Calculated properties

Q: What does B3LYP-D3(BJ) give for B(C(C(F)(F)F)C(F)(F)F)(N(C)CC(F)(F)F)2, 450 °C?
A: The ΔE_r on the oxide surface is -0.73 eV.

Task: estimate the PBE-D3 result for dimethyl methyldithioboronate at a temperature of 350 °C.
Answer: ΔE_r on the oxide surface -0.33 eV, log10 of the selectivity ratio in favor of oxide -1.09 and log10 hole-coating exposure (Pa·s) 4.82